Calculations on MgZnSe2 [R-3m] (+2% uniaxial strain along [0001], other dimensions held) with DFT (PBE) yield a min. optical phonon freq. at Γ (imag. as negative) of 26.74 cm⁻¹. With DFT (PBEsol), we obtain for LaLuAl2O6 [I-42m, no. 121] (-2% biaxial strain in the (001) plane) a direction-averaged hole mass m_h (harmonic mean) of 0.909 mₑ, an energy relative to the unstrained structure of 9.773 meV atom⁻¹ and an average in-plane stress (tensile positive) of -7.620 GPa. Calculations on Re3Co3Pt2 [P-6m2] (+1.5% shear strain between [11-20] and [0001]) with DFT (PBEsol) yield a ⟨d_NN⟩ of 2.567 Å, a shortest Pt–neighbor distance in the first coordination shell of 2.598 Å and a longest Pt bond length in the first coordination shell of 2.693 Å. Calculations on MnRh2NiAl4 [Cmmm, no. 65] with PW91 yield a density of electronic states g(E) within roughly 0.4 eV on either side of the Fermi level of 0.455 states/eV per atom, a spin polarisation near the Fermi level of -26.43 % and a highest spin magnetic moment among all atomic sites of 1.091 μB. Calculations on InGa3Al2N6 [R3, no. 146] (+3% biaxial strain in the (0001) plane) with DFT (PBEsol) yield a calculated band gap E_g of 1.58 eV. Calculations on 3C-SiC [F-43m] with r2SCAN meta-GGA yield a mass per unit volume of 3.224 g/cc, a ⟨d_NN⟩ of 1.886 Å, an a of 4.355 Å and an average nearest-neighbor distance at the 4-coordinate Si site of 1.886 Å. As measured, it has a density of 3.2 g/cm³ (β, powder) and a = 4.36 Å (β, cubic, 300 K). With DFT (PBEsol), we obtain for CSi5 [Imm2, no. 44] (at 2 GPa) a density of electronic states g(E) within roughly 0.2 eV on either side of the Fermi level of 0.085 states/eV per atom. Calculations on WMoO6 [P4mm, no. 99] with SevenNet-0 (machine-learned potential) (remark: without LO-TO splitting) yield a highest Γ-point phonon frequency of 924 cm⁻¹. With PBE+D3(BJ), we obtain for In3GaP4 [P-43m, no. 215] a G_H of 35.31 GPa, a VRH Young's modulus of 90.76 GPa, an elastic constant C11 of 101.2 GPa, an elastic constant C12 of 55.06 GPa and an elastic constant C44 of 46.94 GPa. Calculations on Ga3Al2BN6 [Cm, no. 8] (at 2 GPa) with DFT (PBEsol) yield a calculated band gap E_g of 3.03 eV. Calculations on yttrium oxide iodide (YOI) [P4/nmm, no. 129] with vdW-DF2 yield a formation energy of -3.12 eV/atom. With DFT-LDA, we obtain for Ti3AlN [Pm-3m, no. 221] (+2% uniaxial strain along [110]) a uniaxial stress σ (positive in tension) of 2.198 GPa. Calculations on WMoN2 [Imm2, no. 44] with PET-OMAD-S (machine-learned potential) yield a V/N of 10.0 Å^3/atom. With TPSS, we obtain for Al4Nb3C6 [R-3m] a density of electronic states g(E) within roughly 0.4 eV on either side of the Fermi level of 0.261 states/eV per atom. Calculations on moncheite (platinum ditelluride) (at 4.5 GPa) with PBE+D3(BJ) yield a (ρλ)_c of 16.07 10⁻¹⁶ Ω m². With DFT (PBE), we obtain for Ba3SiSe [Pm-3m, no. 221] a bulk elastic modulus of 22 GPa.